Ti₂SnSiO₈ (Pmmm); vdW-DF-C09; theoretical energy band gap 1.21 eV
BaCd₂P₂ (P3̄m1); DFT-r2SCAN; lowest optical-branch frequency at the BZ center (negative for an imaginary mode) 69.23 cm⁻¹
Hf₄SSe₇ (Cm), +2.4% biaxial strain in the (100) plane; MACE-MPA-0+D3(BJ) (machine-learned potential); mean atomic volume 24.5 Å³/atom
Si₅Ge₃Sn₂ (R3m), +1.5% biaxial strain in the (0001) plane; GFN1-xTB (tight binding); strain-induced change in total energy 3.984 meV/atom; average in-plane stress (σxx + σyy)/2 (tensile > 0) 1.736 GPa
Zn₂SnGeN₄ (Pc), +2% uniaxial strain along [100]; DFT-PBEsol; lattice parameter along the a axis 5.441 Å; lattice constant b 6.551 Å; lattice parameter c 5.606 Å; mass per unit volume 6.284 g/cc; mean nearest-neighbor separation 1.953 Å; minimum first-shell coordination distance d_min of Ge 1.876 Å
CuPt-ordered Ga₂AsSb (R3m); PET-MAD-S 1.6 (machine-learned potential) (remark: without LO-TO splitting); highest Γ-point phonon frequency 252 cm⁻¹
MoPtS₄ (P3̄m1); GFN1-xTB (tight binding); D(E) averaged from about 0.4 eV below to about 0.4 eV above EF 0.391 states/eV per atom
RbAgO (I4/mmm), -1.5% biaxial strain in the (100) plane; DFT-PBEsol (remark: doubtful); mh* (harmonic average over directions) 3.577 m_0
Sr3Co2O5 (Immm); PBE+U; mean atomic volume 14.6 Å³/atom
GaSc₂BN₄ (P3m1); GW (G₀W₀@PBE); theoretical minimum vertical band gap 3.413 eV
CoNi₂Cu (Cmmm); MACE-MPA-0 (machine-learned potential); formation energy per atom 0.05 eV/atom
Mg₂ZnPb₂ (P2/c); DFT-r2SCAN; theoretical energy band gap 0.00 eV
WMo₃S₆Se₂ (Cm), at 3 GPa; PBE+D3(BJ) (remark: doubtful); me* 0.49 m_0
orthorhombic zinc silicon nitride, at 15 GPa; DFT (LDA); me* 0.39 m_0
HfTiS₂Se₂, nanosheet; PW91 (remark: doubtful); D(E) averaged from about 0.2 eV below to about 0.2 eV above EF 0.116 states/eV per atom
Bi₂SeTe₂, nanosheet; DFT-PBEsol (remark: doubtful); electron affinity 5.00 eV